Simulation summary

## ω-Ti, substitutional Pb atom (14-fold site), 1 in 36
r2SCAN+SOC results
remark: doubtful: it includes the strain energy of another functional's geometry
substitution energy: 0.00 eV

## HP-clinoenstatite MgSiO₃, Ge at the Si position, 1 in 12
r2SCAN meta-GGA results
substitution energy: 3.62 eV